## CaZnGa in P63/mmc
DFT (r2SCAN) results
Zn 3d orbital occupancy per atom: 10
centre of gravity of the occupied Zn 3d states with respect to the Fermi energy: -7.43 eV
Ga 4s orbital occupancy per atom: 1.6
centre of gravity of the occupied Ga 4s states with respect to the Fermi energy: -6.25 eV
Ga 4p orbital occupancy per atom: 3.4
centre of gravity of the occupied Ga 4p states with respect to the Fermi energy: -1.93 eV

## RbAgUS3 in Cmcm
r2SCAN+rVV10 results
Rb 4p orbital occupancy per atom: 6.0
normalized first moment of the occupied Rb 4p projected density of states about the VBM: -11.31 eV
Ag 4d orbital occupancy per atom: 9.7
normalized first moment of the occupied Ag 4d projected density of states about the VBM: -4.68 eV
U 6d orbital occupancy per atom: 2.4
U 5f orbital occupancy per atom: 2.9

## Ti4GeSbN2 in P-6m2
DFT (r2SCAN) results
Sb 5s orbital occupancy per atom: 1.6
centre of gravity of the occupied Sb 5s states with respect to the Fermi energy: -10.36 eV
Sb 5p orbital occupancy per atom: 3.5
centre of gravity of the occupied Sb 5p states with respect to the Fermi energy: -4.14 eV
N 2p orbital occupancy per atom: 4.1
centre of gravity of the occupied N 2p states with respect to the Fermi energy: -5.54 eV

## BaSi2TeO8 in C2/m
DFT (r2SCAN) results
Ba 5p orbital occupancy per atom: 5.9
normalized first moment of the occupied Ba 5p projected density of states about the VBM: -10.04 eV
Si 3p orbital occupancy per atom: 0.9
normalized first moment of the occupied Si 3p projected density of states about the VBM: -4.41 eV
Te 5s orbital occupancy per atom: 0.7
normalized first moment of the occupied Te 5s projected density of states about the VBM: -11.28 eV

## Cs2Pd2Au in R-3m
r2SCAN+rVV10 results
Cs 5p orbital occupancy per atom: 6.0
centre of gravity of the occupied Cs 5p states with respect to the Fermi energy: -10.33 eV
Pd 4d orbital occupancy per atom: 9.5
centre of gravity of the occupied Pd 4d states with respect to the Fermi energy: -2.20 eV
Au 5d orbital occupancy per atom: 9.7
centre of gravity of the occupied Au 5d states with respect to the Fermi energy: -4.07 eV

## Y4RuCu2Zn in R-3m
DFT (r2SCAN) results
Zn 3d orbital occupancy per atom: 9.9
centre of gravity of the occupied Zn 3d states with respect to the Fermi energy: -7.24 eV

## Ir3InB in Pm-3m
DFT (r2SCAN) results
B 2p orbital occupancy per atom: 2.6
centre of gravity of the occupied B 2p states with respect to the Fermi energy: -6.07 eV

## Cs2NiCrS4 in Fddd
r2SCAN+rVV10 results
S 3p orbital occupancy per atom: 4.7
normalized first moment of the occupied S 3p projected density of states about the VBM: -3.44 eV

## Pd7InSe2 in I4/mmm
DFT (r2SCAN) results
Pd 4d orbital occupancy per atom: 9.3
centre of gravity of the occupied Pd 4d states with respect to the Fermi energy: -2.85 eV
In 5s orbital occupancy per atom: 1.2
centre of gravity of the occupied In 5s states with respect to the Fermi energy: -6.19 eV
In 5p orbital occupancy per atom: 1.9
centre of gravity of the occupied In 5p states with respect to the Fermi energy: -3.80 eV

## WRuB in C2/m
DFT (r2SCAN) results
W 5d orbital occupancy per atom: 4.8
centre of gravity of the occupied W 5d states with respect to the Fermi energy: -3.60 eV
Ru 4d orbital occupancy per atom: 7.1
centre of gravity of the occupied Ru 4d states with respect to the Fermi energy: -3.51 eV
B 2p orbital occupancy per atom: 2.5
centre of gravity of the occupied B 2p states with respect to the Fermi energy: -6.01 eV

## Sc2Rh5SnGe2 in P4/mbm
DFT (r2SCAN) results
Sc 3d orbital occupancy per atom: 1.7
centre of gravity of the occupied Sc 3d states with respect to the Fermi energy: -2.76 eV
Rh 4d orbital occupancy per atom: 8.4
centre of gravity of the occupied Rh 4d states with respect to the Fermi energy: -3.02 eV
Sn 5s orbital occupancy per atom: 1.3
centre of gravity of the occupied Sn 5s states with respect to the Fermi energy: -8.50 eV

## HfTi2Co4As4 in Pm
DFT (r2SCAN) results
As 4s orbital occupancy per atom: 1.5
centre of gravity of the occupied As 4s states with respect to the Fermi energy: -12.30 eV
As 4p orbital occupancy per atom: 3.8
centre of gravity of the occupied As 4p states with respect to the Fermi energy: -4.54 eV

## Pd5AuZn4 in P4/mmm
DFT (r2SCAN) results
Pd 4d orbital occupancy per atom: 9.6
centre of gravity of the occupied Pd 4d states with respect to the Fermi energy: -3.14 eV
Au 5d orbital occupancy per atom: 9.8
centre of gravity of the occupied Au 5d states with respect to the Fermi energy: -4.01 eV
Zn 3d orbital occupancy per atom: 10
centre of gravity of the occupied Zn 3d states with respect to the Fermi energy: -7.45 eV

## NiC4O4·6H2O in P21/c
r2SCAN+U+rVV10 results
O 2p orbital occupancy per atom: 4.9
normalized first moment of the occupied O 2p projected density of states about the VBM: -3.76 eV

## Ni3Se4 in R-3m
r2SCAN+rVV10 results
Ni 3d orbital occupancy per atom: 8.7
centre of gravity of the occupied Ni 3d states with respect to the Fermi energy: -2.35 eV
Se 4p orbital occupancy per atom: 4.4
centre of gravity of the occupied Se 4p states with respect to the Fermi energy: -3.78 eV

## Cu2TeI4 in I4/m
r2SCAN+rVV10 results
Cu 3d orbital occupancy per atom: 9.8
normalized first moment of the occupied Cu 3d projected density of states about the VBM: -1.36 eV
Te 5s orbital occupancy per atom: 2.0
normalized first moment of the occupied Te 5s projected density of states about the VBM: -10.87 eV
Te 5p orbital occupancy per atom: 3.8
normalized first moment of the occupied Te 5p projected density of states about the VBM: -2.61 eV

## C11H6AgNO4 in P-1
r2SCAN+rVV10 results
N 2p orbital occupancy per atom: 3.4
normalized first moment of the occupied N 2p projected density of states about the VBM: -4.42 eV
H 1s orbital occupancy per atom: 0.6
normalized first moment of the occupied H 1s projected density of states about the VBM: -6.14 eV

## MgGa2Br8 in C2/m
r2SCAN+rVV10 results
Ga 4s orbital occupancy per atom: 1.0
normalized first moment of the occupied Ga 4s projected density of states about the VBM: -7.12 eV
Ga 4p orbital occupancy per atom: 1.6
Br 4p orbital occupancy per atom: 5.4
normalized first moment of the occupied Br 4p projected density of states about the VBM: -1.51 eV

## SmAsS in Pnma
DFT (r2SCAN) results
Sm 5d orbital occupancy per atom: 1.9
As 4s orbital occupancy per atom: 1.7
centre of gravity of the occupied As 4s states with respect to the Fermi energy: -10.80 eV
As 4p orbital occupancy per atom: 3.4
S 3p orbital occupancy per atom: 4.7
centre of gravity of the occupied S 3p states with respect to the Fermi energy: -3.08 eV

## TiNiZnIn in F-43m
DFT (r2SCAN) results
In 5s orbital occupancy per atom: 1.3
centre of gravity of the occupied In 5s states with respect to the Fermi energy: -7.36 eV
In 5p orbital occupancy per atom: 3.1
centre of gravity of the occupied In 5p states with respect to the Fermi energy: -3.88 eV

## Hf2Ni2Pt in P4/mbm
DFT (r2SCAN) results
Hf 5d orbital occupancy per atom: 3.1
centre of gravity of the occupied Hf 5d states with respect to the Fermi energy: -2.79 eV
Ni 3d orbital occupancy per atom: 8.8
centre of gravity of the occupied Ni 3d states with respect to the Fermi energy: -2.32 eV
Pt 5d orbital occupancy per atom: 8.9
centre of gravity of the occupied Pt 5d states with respect to the Fermi energy: -3.58 eV

## Ca3CuGa3Si2 in P-62m
DFT (r2SCAN) results
Si 3p orbital occupancy per atom: 3.5
centre of gravity of the occupied Si 3p states with respect to the Fermi energy: -2.31 eV

## V4CoIr5 in P4/mmm
DFT (r2SCAN) results
V 3d orbital occupancy per atom: 3.9
centre of gravity of the occupied V 3d states with respect to the Fermi energy: -2.14 eV
Co 3d orbital occupancy per atom: 7.6
centre of gravity of the occupied Co 3d states with respect to the Fermi energy: -3.06 eV
Ir 5d orbital occupancy per atom: 7.9
centre of gravity of the occupied Ir 5d states with respect to the Fermi energy: -3.51 eV

## Au14SnGe in Amm2
DFT (r2SCAN) results
Ge 4s orbital occupancy per atom: 1.8
centre of gravity of the occupied Ge 4s states with respect to the Fermi energy: -7.97 eV
Ge 4p orbital occupancy per atom: 2.8
centre of gravity of the occupied Ge 4p states with respect to the Fermi energy: -4.22 eV